Crystal  Space group  Case  Method  Result  lab value
Ca3BPO3  P63/mmc  -  r2SCAN  density ρ 2.659 g cm⁻³; mean NN distance 1.954 Å; unit cell dimension a 5.052 Å; c lattice constant 11.87 Å; average nearest-neighbor distance at the 8-coordinate P site 3.113 Å  -
Nb4Ru3Al intermetallic  #123  -  PBEsol  density ρ 9.212 g cm⁻³; mean NN distance 2.726 Å; unit cell dimension a 2.982 Å; c lattice constant 14.23 Å; average nearest-neighbor distance at the 12-coordinate Nb site 2.834 Å  -
InB3N4  #115  -  r2SCAN  density ρ 5.429 g cm⁻³; mean NN distance 1.665 Å; unit cell dimension a 2.726 Å; c lattice constant 8.364 Å; average nearest-neighbor distance at the 4-coordinate In site 2.097 Å  -
TiSn3S6Se2  #12  -  r2SCAN  density ρ 4.401 g cm⁻³; mean NN distance 2.535 Å; unit cell dimension a 12.65 Å; b-axis length 7.510 Å; c lattice constant 7.260 Å; lattice angle β of the conventional cell 124.4 °  -
Ba2In2O5  P21/c  -  HSE06  density ρ 4.715 g cm⁻³; mean NN distance 2.141 Å; unit cell dimension a 9.348 Å; b-axis length 7.226 Å; c lattice constant 6.345 Å; lattice angle β of the conventional cell 106.2 °  -
ScTe (scandium monotelluride)  #187  -  r2SCAN  density ρ 5.620 g cm⁻³; mean NN distance 2.964 Å; unit cell dimension a 3.926 Å; c lattice constant 3.819 Å; min. NN distance for Sc 2.964 Å  ScTe (hexagonal, P63/mmc): density 5.65 g/cm³ (298 K)
Ge3P4  #227  -  r2SCAN  density ρ 4.208 g cm⁻³; mean NN distance 2.407 Å; unit cell dimension a 10.26 Å; average nearest-neighbor distance at the 4-coordinate P site 2.452 Å  -
Ni6SnPb  Cmmm  -  r2SCAN  density ρ 10.88 g cm⁻³; mean NN distance 2.601 Å; unit cell dimension a 5.372 Å; b-axis length 7.150 Å; c lattice constant 5.387 Å; average distance from Sn to its 12 nearest neighbors 2.625 Å  -
Cu2Al2SO3  #8  -  r2SCAN  density ρ 4.820 g cm⁻³; mean NN distance 1.940 Å; unit cell dimension a 11.62 Å; b-axis length 3.020 Å; c lattice constant 5.135 Å; lattice angle β of the conventional cell 93.44 °  -
PdPtAgGa intermetallic  #139  -  r2SCAN  density ρ 13.00 g cm⁻³; mean NN distance 2.657 Å; unit cell dimension a 4.126 Å; c lattice constant 14.38 Å; average distance from Pt to its 13 nearest neighbors 2.828 Å; average distance from Pd to its 13 nearest neighbors 2.826 Å  -
cubic barium fluoride  #225  -1% biaxial strain in the (001) plane  PBEsol  density ρ 5.107 g cm⁻³; mean NN distance 2.646 Å; min. F–1NN distance 2.646 Å; longest F–X distance (X = first-shell neighbor) 2.646 Å; lattice strain perpendicular to the (001) planes 0.954 %  unstrained BaF2 (CaF2 type, Fm-3m): density 4.893 g/cm³
SrScSb (strontium scandium antimonide)  #129  -  PBEsol  density ρ 4.837 g cm⁻³; mean NN distance 3.122 Å; unit cell dimension a 4.525 Å; c lattice constant 8.530 Å; average nearest-neighbor distance at the 4-coordinate Sb site 3.014 Å  -
Ra4SbP3H4  R3m  -  r2SCAN  density ρ 5.370 g cm⁻³; mean NN distance 2.009 Å; unit cell dimension a 10.38 Å; c lattice constant 11.16 Å; average Sb-site bond length (first coordination sphere) 1.737 Å  -
Si7Ge  #215  -  r2SCAN  density ρ 2.734 g cm⁻³; mean NN distance 2.364 Å; unit cell dimension a 5.469 Å; average distance from Ge to its 4 nearest neighbors 2.391 Å; average distance from Si to its 4 nearest neighbors 2.365 Å  -
AcAg2BSeS3  P1  -  r2SCAN  density ρ 6.250 g cm⁻³; mean NN distance 2.244 Å; unit cell dimension a 5.986 Å; b-axis length 6.003 Å; c lattice constant 6.020 Å; mean S NN distance 1.927 Å  -
Au2NaAg5  Cmmm  -  PBEsol  density ρ 11.62 g cm⁻³; mean NN distance 2.869 Å; unit cell dimension a 5.771 Å; b-axis length 8.185 Å; c lattice constant 5.785 Å; average distance from Ag to its 12 nearest neighbors 2.889 Å  -